First-principles data

compound & system & method & remark & result \\
\hline
SrTiO3 in the amorphous state & reaction Sr-O + H2O → Sr-OH + H-O of one molecule with one Sr-O bond, for one 2.76 Å bond chosen for a low-energy transition state, attacked Sr bonded to 7 O, leaving O bonded to 2 Ti and 2 Sr at 93°, 95° and 135° to that bond & rev-vdW-DF2 on r²SCAN+rVV10 geometries & barely checked against measurements; a learned potential made the glass; other bonds change too; probably about 0.2 eV too low, to judge by coupled cluster on molecules; the search is unsure in glasses with a metal; the attacked bond doesn't fully break & barrier height ΔE‡ relative to the infinitely separated molecule and glass -0.56 eV; barrier height from the molecule's lowest-energy configuration adjacent to the bond 0.24 eV \\
interstitial B at the (211) twin boundary in θ-CuAl2 & GB solute coverage = 1.36 atoms nm⁻² & LAK + Landauer transport & the same calculation in r2SCAN missed its lab check on pure metals' clean boundaries; may include another fault beside the boundary; may not be converged & increase in resistance-area product over the clean boundary 0.068 fΩ m²; AR 1.02 fΩ m²; average probability of electron reflection 48.6 %; Landauer conductance per unit cross-sectional area 0.4790 ×10¹⁵ S/m² \\